{"formula": "VNi15Al4", "sg": "P4/mmm", "xc": "r²SCAN", "remark": "the magnetic order is undecided", "largest atomic moment [μB]": 0.38, "magnetisation [T]": 0.14, "size of the spin polarisation at Fermi level [%]": 64, "lead of parallel spins over the best other order [meV per magnetic atom]": 0.0}
{"formula": "YMnPb2", "sg": "Pbam", "xc": "r²SCAN", "largest atomic moment [μB]": 4.14, "magnetisation [T]": 0.46, "size of the spin polarisation at Fermi level [%]": 6, "lead of parallel spins over the best other order [meV per magnetic atom]": 20.2}
{"formula": "FeSbO3", "sg": "Pnma", "xc": "r2SCAN+U", "largest atomic moment [μB]": 3.95, "magnetisation [T]": 0.00, "lead of parallel spins over the best other order [meV per magnetic atom]": -140}
{"formula": "GdCo2Ni2B", "sg": "Cmm2", "xc": "r²SCAN", "remark": "the magnetic order is undecided", "largest atomic moment [μB]": 7.16, "magnetisation [T]": 0.79, "size of the spin polarisation at Fermi level [%]": 63, "lead of parallel spins over the best other order [meV per magnetic atom]": -35}
{"formula": "CoCu8", "sg": "P-3m1", "xc": "r²SCAN", "remark": "the magnetic order is undecided", "largest atomic moment [μB]": 1.96, "magnetisation [T]": 0.21, "size of the spin polarisation at Fermi level [%]": 21, "lead of parallel spins over the best other order [meV per magnetic atom]": 1}
{"formula": "Li3Cu(CO3)(PO4)", "sg": "P21/m", "xc": "r2SCAN+U", "largest atomic moment [μB]": 0.72, "magnetisation [T]": 0.00, "lead of parallel spins over the best other order [meV per magnetic atom]": -11}
{"formula": "Co3Ga3Ge", "sg": "R-3m", "xc": "r²SCAN", "largest atomic moment [μB]": 0.60, "magnetisation [T]": 0.21, "size of the spin polarisation at Fermi level [%]": 22, "lead of parallel spins over the best other order [meV per magnetic atom]": 12}
{"formula": "Ba3FeSbO7", "sg": "Cmcm", "xc": "r²SCAN", "largest atomic moment [μB]": 3.81, "magnetisation [T]": 0.00, "lead of parallel spins over the best other order [meV per magnetic atom]": -38}
{"formula": "Li3MnNb4O12", "sg": "P1", "xc": "r²SCAN", "largest atomic moment [μB]": 4.03, "magnetisation [T]": 0.22, "size of the spin polarisation at Fermi level [%]": 68, "lead of parallel spins over the best other order [meV per magnetic atom]": 5}
{"formula": "Ni2P2O7", "sg": "C2/m", "xc": "r2SCAN+U+rVV10", "largest atomic moment [μB]": 1.73, "magnetisation [T]": 0.00, "lead of parallel spins over the best other order [meV per magnetic atom]": -4}
{"formula": "FeTaO4", "sg": "I41md", "xc": "r2SCAN+U", "largest atomic moment [μB]": 4.00, "magnetisation [T]": 0.00, "lead of parallel spins over the best other order [meV per magnetic atom]": -86, "lab value": "FeTaO4 (P42/mnm): ordered moment = 2.96 μB (for Fe, 77 K)"}
{"formula": "MnGaAl", "sg": "Amm2", "xc": "r²SCAN", "largest atomic moment [μB]": 2.38, "magnetisation [T]": 0.00, "size of the spin polarisation at Fermi level [%]": 0.00, "lead of parallel spins over the best other order [meV per magnetic atom]": -34}
{"formula": "Cs2V5O13", "sg": "I4mm", "xc": "r²SCAN", "largest atomic moment [μB]": 0.53, "magnetisation [T]": 0.00, "lead of parallel spins over the best other order [meV per magnetic atom]": -12}
{"formula": "FeIr3", "sg": "Pm-3m", "xc": "r²SCAN", "largest atomic moment [μB]": 3.21, "magnetisation [T]": 0.00, "size of the spin polarisation at Fermi level [%]": 0.00, "lead of parallel spins over the best other order [meV per magnetic atom]": -53}
{"formula": "CsCoF6", "sg": "R-3m", "xc": "HSE06", "largest atomic moment [μB]": 1.66, "magnetisation [T]": 0.00, "lead of parallel spins over the best other order [meV per magnetic atom]": 0.0}
{"formula": "Fe3Ir13", "sg": "Im-3m", "xc": "r²SCAN", "remark": "the magnetic order is undecided", "largest atomic moment [μB]": 3.26, "magnetisation [T]": 0.17, "size of the spin polarisation at Fermi level [%]": 1, "lead of parallel spins over the best other order [meV per magnetic atom]": -81}